According to vdW-DF-cx, LaW2Si2C in P4/mmm has a calculated E_gap of 0.00 eV. At the PBEsol level, Fe6CdSi in R-3m shows a net spin moment of 1.49 μB/atom. At the HSE06 level, Ta3Co in Cmmm (under 8 GPa pressure) shows a calculated E_gap of 0.00 eV. At the WC level, Sc4Co2Cu in R-3m shows a density of states within about 0.2 eV of the Fermi energy of 0.705 states/eV per atom. According to RPA@PBEsol, Rh2CoSb in I4/mmm (remark: doubtful: it includes the strain energy of another functional's geometry) has a formation enthalpy of -0.25 eV atom⁻¹. According to r2SCAN, SrPdCu4 in P-6m2 has a lattice parameter along the a axis of 5.234 angstrom, a c of 4.112 angstrom, a mass per unit volume of 7.628 g/cc, a mean nearest-neighbour (NN) spacing of 2.618 angstrom, a shortest Pd nearest-neighbour distance of 2.577 angstrom and a longest Pd bond length in the first coordination shell of 2.577 angstrom. According to PBEsol, hexagonal delafossite ScCuO2 (under +4.5% shear between [11-20] and [1-100]) has a strain energy E_s of 5.812 meV/atom and a shearing stress of 3.288 GPa. At the SevenNet-0 (machine-learned potential) level, In2Al2NP3 in P3m1 shows an atomic volume of 20.6 Å3/atom. According to r2SCAN, In3Ga4SbAs6 in Cm has an avg. NN distance at the Sb site (4 neighbors) of 2.726 angstrom. According to PBEsol, NbW5Mo in Fmm2 (+2.25% biaxial strain in (001), no Poisson relaxation) has a density of states within about 0.2 eV of the Fermi energy of 0.440 states/eV per atom, a strain energy E_s of 31.92 meV/atom and a direction-averaged in-plane stress σ_ip (positive for tension) of 13.57 GPa. According to r2SCAN-L, CaFeRhP2 in C2 (remark: doubtful: it includes the strain energy of another functional's geometry) has an energy relative to the I-4m2 ordering of -36.72 meV/atom. According to EAM (force field), Co5AlCu in I4mm (-0.8% equibiaxial strain in (001)) (remark: doubtful: it relaxed to a cell whose proportions differ from the given one's by over 8%) has an atomic volume of 11.8 Å3/atom. According to r2SCAN, Ni12AlP3 in P4/mmm (+1.6% biaxial strain in (100), no Poisson relaxation) has a mean nearest-neighbour (NN) spacing of 2.423 angstrom, a shortest Ni nearest-neighbour distance of 2.364 angstrom and a longest Ni bond length in the first coordination shell of 2.569 angstrom. According to rVV10, WZr2Se3Te3 in Cm (at 4 GPa) has a density of states within about 0.2 eV of the Fermi energy of 0.495 states/eV per atom, a shear modulus (VRH average) of 29.02 GPa, a Young's modulus E in the Hill approximation of 74.90 GPa and a Poisson's ratio (Hill) of 0.290. At the PET-OMat-S (machine-learned potential) level, Ba2Au6SiGe in P4mm (under 6 GPa pressure) shows an atomic volume of 22.0 Å3/atom. At the WC level, CoPd3GeSi3 in Pm (remark: doubtful: it includes the strain energy of another functional's geometry) shows a formation enthalpy of -0.55 eV atom⁻¹. According to PBEsol, Sc2InSe in R3m has an atomic volume of 21.8 Å3/atom. At the HSE06 level, Zr3WN6 in Cmc2_1 shows a calculated lowest direct band-gap energy E_dir of 2.939 eV. At the HLE16 level, Rb2K2Zn2SnSi in Amm2 shows a harmonic mean of the directional hole effective masses of 1.647 m_0. According to LDA, TaNb2WCo8 in P3m1 has a density of states within about 0.4 eV of the Fermi energy of 1.490 states/eV per atom. According to PBEsol, MnAgIn2Te4 in I-42m (+3% biaxial strain in (001), no Poisson relaxation) has a net spin moment of 0.53 μB/atom. At the TASK level, Ta3VC4 in Pm-3m (uniaxial strain ∥ [001]: +1.6%) shows a calculated E_gap of 0.00 eV. Experimentally, CdS (hexagonal, P63mc) has a density of 4.826 g/cm³ (single crystal, 298 K). According to r2SCAN, CdS (cadmium sulphide) in P3m1 has a mass per unit volume of 4.724 g/cc, a mean nearest-neighbour (NN) spacing of 2.545 angstrom, a lattice parameter along the a axis of 4.160 angstrom, a c of 27.11 angstrom and an avg. NN distance at the Cd site (4 neighbors) of 2.545 angstrom. According to PBEsol, FeMn3Ni3 in R3m (uniaxial strain ∥ [0001]: +1.6%) has an atomic volume of 10.4 Å3/atom. According to HSE06, polar orthorhombic hafnia in Pca2_1 (under +3.38% shear between [010] and [001]) has a mean nearest-neighbour (NN) spacing of 2.063 angstrom, a shortest Hf nearest-neighbour distance of 2.023 angstrom and a longest Hf bond length in the first coordination shell of 2.266 angstrom. According to SevenNet-0 (machine-learned potential), GdAuOS in Cmme has a K_0 of 84 GPa. As measured, unstrained Kr (solid, Fm-3m) has an exciton binding energy of 1.5 eV (Frenkel exciton ground state) and a refractive index of 1.367 (at 589 nm, 67 K). According to HSE06+BSE, Kr in P63/mmc (-1% uniaxial strain along [1-100]) has an E_b (lowest direct exciton) of 2.004 eV, a lowest dipole-allowed exciton energy of 6.635 eV and a RI at 589 nm (incl. excitons) of 1.453. At the HSE12s level, CoNiAlSi2 in P2_1/m shows a density of states within about 0.4 eV of the Fermi energy of 0.176 states/eV per atom. According to LDA, Mn3Ni in I4/mmm (remark: doubtful: it includes the strain energy of another functional's geometry) has a formation enthalpy of -0.01 eV atom⁻¹. At the LDA level, BaBiO3 (barium bismuthate) in Pm-3m shows a density of states within about 0.2 eV of the Fermi energy of 0.159 states/eV per atom. At the SevenNet-l3i5 (machine-learned potential) level, RuZn in Pm-3m shows an atomic volume of 14.1 Å3/atom. According to MEAM (force field), C4Si in R3m (uniaxial strain ∥ [0001]: +1.2%) has an atomic volume of 6.9 Å3/atom.